Computed values

PdAuSn intermetallic (I4mm), (110) surface plane, 15.0 Å thick
functional: r2SCAN
workfunction: 4.68 eV

LaRuFeSi<sub>2</sub> (lanthanum ruthenium iron silicide) (I-4m2)
functional: vdW-DF3-opt2
density of states within about 0.4 eV of the Fermi energy: 0.664 states/eV per atom

Mg<sub>4</sub>RhNi intermetallic (P4/mmm), (110) surface plane, 11.0 Å thick
functional: r2SCAN
workfunction: 4.04 eV

TiSnS<sub>2</sub>Se<sub>2</sub> (Cm), P<sub>S</sub> (site 3 of 3), site fraction 1/12
functional: HSE06
density of states within about 0.4 eV of the Fermi energy: 0.205 states/eV per atom

La<sub>6</sub>IrTe<sub>2</sub> (lanthanum iridium telluride) (P31m), Se<sub>Te</sub>, site fraction 1/6
functional: PBEsol
substitutional energy: -0.36 eV

TiSi<sub>6</sub>C<sub>7</sub> (Imm2), Ge<sub>Si</sub> (site 1 of 3), x_Ge = 8.33%
functional: HSE06
a-axis lattice constant: 3.112 Å
b: 21.96 Å
c: 4.413 Å
average distance from the dopant site to its 4 nearest neighbors: 1.959 Å
lattice volume change on a per-atom basis: 1.041 %

ScRhCoIn intermetallic (F-43m)
functional: rev-vdW-DF2
density of states within about 0.4 eV of the Fermi energy: 0.467 states/eV per atom

InGa<sub>3</sub>TeSe<sub>3</sub> (Cm), nanosheet, layer count 2
functional: HSE06+D3
cleavage energy: 0.18 J/m2

W<sub>4</sub>Te<sub>3</sub>S<sub>5</sub> (Pm)
functional: r²SCAN+D3(BJ)
formation energy: -0.57 eV atom⁻¹

K<sub>2</sub>Cd<sub>3</sub>SnP<sub>4</sub> (potassium cadmium tin phosphide) (P1), Ar<sub>i</sub><sup>×</sup>, supercell size: 30 atoms
functional: PBEsol
calculated gap between the highest occupied and lowest unoccupied levels: 0.000 eV

CoNiAs (cobalt nickel arsenide) (Pnma), (010) surface plane, 5.2 Å thick
functional: HSE06
remark: doubtful: it includes the strain energy of another functional's geometry
surface energy: 1.76 J/m2

Mn<sub>4</sub>GaGe<sub>3</sub> (manganese gallium germanide) (R3), Ge<sub>Ga</sub><sup>×</sup>, supercell size: 32 atoms
functional: LDA
remark: doubtful: the pseudopotential, basis or grid may have caused an error
net μ<sub>spin</sub> per cell: 31.87 μ_B
largest atomic spin magnetic moment: 2.283 μ_B

TiCo<sub>3</sub> intermetallic (P6<sub>3</sub>/mmc), (0001) surface plane, 10.3 Å thick
functional: r2SCAN
remark: doubtful
surface energy: 2.39 J/m2

BaIr<sub>2</sub>Sn<sub>2</sub> intermetallic (Cmme), Pt<sub>Ir</sub> (4-fold site), site fraction 1/12
functional: HSE06
density of states within about 0.4 eV of the Fermi energy: 0.484 states/eV per atom

Fe<sub>5</sub>Al<sub>8</sub> intermetallic (I-43m), Cd<sub>Al</sub> (12-fold site), site fraction 1/16
functional: optB86b-vdW
density of states within about 0.4 eV of the Fermi energy: 0.552 states/eV per atom
electron spin polarization in an energy window around E<sub>F</sub>: -47.19 %
net μ<sub>spin</sub> per cell: 15.3 μ_B
largest atomic spin magnetic moment: 1.872 μ_B

Sr<sub>2</sub>MnTe<sub>2</sub>F<sub>2</sub> (P-4m2)
functional: PBEsol
largest atomic spin magnetic moment: 3.996 μ_B

Sb<sub>2</sub>OS<sub>2</sub> (Cmc2<sub>1</sub>), (100) surface plane, 7.7 Å thick
functional: rSCAN
remark: doubtful: the cells may differ in a second way, such as a distortion that only some of them made, so their differences needn't come from the stated change
EA: 3.97 eV

α-Bi<sub>2</sub>Se<sub>3</sub>, Sc<sub>Bi</sub>, x_Sc = 7.14%
functional: r²SCAN+rVV10
a-axis lattice constant: 4.125 Å
c: 29.28 Å
average distance from the dopant site to its 6 nearest neighbors: 2.757 Å
lattice volume change on a per-atom basis: -0.887 %

Ta<sub>3</sub>W<sub>2</sub>Mo intermetallic, slab model of the (100) surface, about 8 Å thick, orientation given in the ordered crystal's axes, with ruthenium in place of the outermost tungsten
functional: r2SCAN
workfunction: 4.03 eV

Ni<sub>3</sub>Au<sub>5</sub> intermetallic (Cmmm), Pd<sub>Au</sub> (site 1 of 3), site fraction 1/20
functional: MACE-MPA-0 (machine-learned potential)
substitutional energy: -0.27 eV

CoCrO<sub>4</sub> (cobalt chromium oxide) (Cmcm)
functional: BEEF-vdW
density of states within about 0.4 eV of the Fermi energy: 0.420 states/eV per atom
electron spin polarization in an energy window around E<sub>F</sub>: 47.52 %
largest atomic spin magnetic moment: 0.513 μ_B

Pd<sub>3</sub>Ag<sub>2</sub>Sn intermetallic (Cmmm), (010) surface plane, 12.3 Å thick
functional: r2SCAN
density of states within about 0.2 eV of the Fermi energy: 0.247 states/eV per atom

EuHCl (P4/nmm)
functional: vdW-DF2
G<sub>Hill</sub>: 24.32 GPa
VRH-averaged elastic modulus E: 61.25 GPa
C11: 76.06 GPa
C12: 25.03 GPa
C13: 30.37 GPa
C33: 59.38 GPa

Cs<sub>2</sub>Zn<sub>3</sub>S<sub>4</sub> (cesium zinc sulfide) (Ibam), Ga<sub>Zn</sub> (site 2 of 2), site fraction 1/12
functional: r2SCAN
substitutional energy: 1.56 eV